monoclinic AlNiCo$_3$Si$_3$ (001) [#4], nonmagnetic calculation
functional: r²SCAN
E$_{surf}$: 2.09 J m-2

orthorhombic Pt$_3$Ge$_2$ (100) [#62]
functional: r²SCAN
E$_{surf}$: 0.97 J m-2

triclinic SnS$_6$ (001) [#2], alternative slab cut
functional: r2SCAN+rVV10
E$_{surf}$: 0.13 J m-2

NbSn [P213], (100) surface
functional: r²SCAN
E$_{surf}$: 1.32 J m-2

monoclinic Ti$_3$Zn$_2$O$_8$ (101) [#14]
functional: r²SCAN
E$_{surf}$: 0.81 J m-2

wurtzite LiBr (21$\bar{3}$0)
functional: r²SCAN
E$_{surf}$: 0.21 J m-2

trigonal Be$_2$MgP$_2$ (01$\bar{1}$1) [#164]
functional: r²SCAN
E$_{surf}$: 0.60 J m-2

trigonal MnCr$_2$ (02$\bar{2}$1) [#164]
functional: r2SCAN+rVV10
E$_{surf}$: 2.26 J m-2

orthorhombic Ta$_2$TiScB$_8$ (011) [#47]
functional: r²SCAN
E$_{surf}$: 2.67 J m-2

orthorhombic Cs$_4$Sb$_2$IBrCl$_{10}$ (110) [#65]
functional: r²SCAN
E$_{surf}$: 0.11 J m-2

SrBr2 [P42/mnm], (310) surface
functional: r²SCAN
E$_{surf}$: 0.26 J m-2

rhombohedral BaCs$_2$I$_4$ (11$\bar{2}$0) [#148]
functional: r²SCAN
E$_{surf}$: 0.10 J m-2

tetragonal Be$_3$CoO (001) [#115], nonmagnetic calculation
functional: PBEsol
E$_{surf}$: 3.07 J m-2

monoclinic Fe$_2$MnO$_4$ (001) [#6]
functional: r2SCAN+U
E$_{surf}$: 1.18 J m-2

monoclinic BNO$_4$ (111) [#14]
functional: r2SCAN+rVV10
remark: perhaps lowered by a distortion
E$_{surf}$: 0.36 J m-2

hexagonal AgCs$_3$O (10$\bar{1}$1) [#194]
functional: r²SCAN
E$_{surf}$: 0.17 J m-2

cubic Ni$_3$Co$_5$ (100) [#221]
functional: r²SCAN
E$_{surf}$: 2.45 J m-2

orthorhombic Hf$_2$Si (101) [#62]
functional: r²SCAN
E$_{surf}$: 1.95 J m-2

NaZnBi [Pnma], (101) surface
functional: r2SCAN+rVV10
E$_{surf}$: 0.46 J m-2

trigonal BiZnMg (10$\bar{1}$3) [#164]
functional: r2SCAN+rVV10
E$_{surf}$: 0.44 J m-2

tetragonal MnTiH (001) [#129]
functional: r²SCAN
E$_{surf}$: 1.84 J m-2

tetragonal ZnCdGe$_2$As$_4$ (121) [#82]
functional: r²SCAN
E$_{surf}$: 0.65 J m-2

orthorhombic SnGaInGe$_2$Te (116) [#51]
functional: r2SCAN+rVV10
E$_{surf}$: 0.73 J m-2

hexagonal ordered HfTe$_{0.5}$Se$_{0.5}$ (20$\bar{2}$1) [#187]
functional: r²SCAN
E$_{surf}$: 1.12 J m-2

orthorhombic Co$_2$MnB (012) [#71]
functional: r²SCAN
remark: perhaps lowered by a distortion
E$_{surf}$: 1.52 J m-2

Cu3MnGa2Se6 [Fdd2], (100) surface
functional: r²SCAN
E$_{surf}$: 0.45 J m-2

orthorhombic Cr$_3$BC (130) [#63]
functional: r²SCAN
E$_{surf}$: 2.18 J m-2

SrCaSi [Pnma], (102) surface
functional: r²SCAN
E$_{surf}$: 0.79 J m-2

Ba2Sb2Te5 [P21], (001) surface
functional: r²SCAN
E$_{surf}$: 0.27 J m-2

Na7TaO6 [R3], (2-1-13) surface
functional: r²SCAN
E$_{surf}$: 0.62 J m-2

Bi3ZrIr4O14 [R-3m], (20-25) surface
functional: PBEsol
E$_{surf}$: 1.27 J m-2

monoclinic GaV$_8$C$_4$ (31$\bar{1}$) [#12]
functional: r²SCAN
E$_{surf}$: 2.47 J m-2